Compound  Space group  Method  Atomic volume [Å3/atom]
Ni₃Ir₂Co₄  C2/m, No. 12  DFT (r2SCAN)  11.7